{"formula": "HfTi2Zn2Al2", "sg": "C2/m, No. 12", "xc": "HSE06", "remark": "doubtful: it includes the strain energy of another functional's geometry", "formation energy [eV per atom]": -0.31}
{"formula": "KTlZn2Bi2", "sg": "P-3m1, No. 164", "xc": "r2SCAN", "formation energy [eV per atom]": -0.17}
{"formula": "ScAlO3 perovskite", "sg": "Pnma", "xc": "MACE-MPA-0 (machine-learned potential)", "formation energy [eV per atom]": -3.42}
{"formula": "CdAg3", "sg": "Pm-3m, No. 221", "xc": "r2SCAN+D3(BJ)", "remark": "doubtful: it includes the strain energy of another functional's geometry", "formation energy [eV per atom]": -0.05}
{"formula": "CuIrNi2Al4", "sg": "Pmm2, No. 25", "xc": "TPSS", "remark": "doubtful: it includes the strain energy of another functional's geometry", "formation energy [eV per atom]": -0.62}
{"formula": "Pd3Sn", "sg": "Fm-3m, No. 225", "xc": "r2SCAN", "formation energy [eV per atom]": -0.45}
{"formula": "TiNi4Al5", "sg": "P4/mmm, No. 123", "xc": "HSE06", "remark": "doubtful: it includes the strain energy of another functional's geometry", "formation energy [eV per atom]": -0.69}
{"formula": "InGa4Sb5", "sg": "Imm2", "xc": "PBEsol", "formation energy [eV per atom]": -0.12}
{"formula": "GaAlSb2", "sg": "Cm, No. 8", "xc": "PBEsol", "formation energy [eV per atom]": 0.03}
{"formula": "ζ-Mn2N", "xc": "r2SCAN", "formation energy [eV per atom]": -0.35}
{"formula": "Pb3MgO", "sg": "Pm-3m", "xc": "OFR2", "formation energy [eV per atom]": -0.29}
{"formula": "SnSiNi6Ge4", "sg": "P6/mmm", "xc": "rVV10", "remark": "doubtful: it includes the strain energy of another functional's geometry", "formation energy [eV per atom]": -0.10}
{"formula": "MgHfPt4Ga2", "sg": "Amm2, No. 38", "xc": "r2SCAN", "formation energy [eV per atom]": -0.90}
{"formula": "C10H6P4O4", "sg": "Fmmm, No. 69", "xc": "HSE06+D3(BJ)", "remark": "doubtful: it includes the strain energy of another functional's geometry", "formation energy [eV per atom]": -0.14}
{"formula": "Hf2N2Se", "sg": "P6_3/mmc, No. 194", "xc": "optB86b-vdW", "formation energy [eV per atom]": -1.84}
{"formula": "Co2Rh3Pt2", "sg": "C2/m, No. 12", "xc": "r2SCAN+rVV10", "remark": "doubtful: it includes the strain energy of another functional's geometry", "formation energy [eV per atom]": -0.05}
{"formula": "BaRuCoO6", "sg": "P-31m, No. 162", "xc": "r2SCAN", "remark": "doubtful: it includes the strain energy of another functional's geometry", "formation energy [eV per atom]": -1.51}
{"formula": "Ba4NiAu", "sg": "C2/m, No. 12", "xc": "PBEsol", "formation energy [eV per atom]": -0.21}
{"formula": "Zr4CoNiGe2Si2", "sg": "Cm, No. 8", "xc": "PET-OMat-S (machine-learned potential)", "formation energy [eV per atom]": -0.85}
{"formula": "Y2GaAl4Si", "sg": "Amm2, No. 38", "xc": "SevenNet-l3i5 (machine-learned potential)", "remark": "doubtful: it relaxed to a cell whose proportions differ from the given one's by over 8%", "formation energy [eV per atom]": -0.50}
{"formula": "MgAu2In", "sg": "Fm-3m, No. 225", "xc": "TM", "formation energy [eV per atom]": -0.35}
{"formula": "Cs3H2F", "sg": "Cmcm, No. 63", "xc": "SevenNet-0 (machine-learned potential)", "formation energy [eV per atom]": -0.98}
{"formula": "Nb4Ru5Cu", "sg": "C2/m, No. 12", "xc": "PBEsol", "formation energy [eV per atom]": -0.16}
{"formula": "CaGaIn", "sg": "P6_3/mmc, No. 194", "xc": "WC", "remark": "doubtful: it includes the strain energy of another functional's geometry", "formation energy [eV per atom]": -0.47}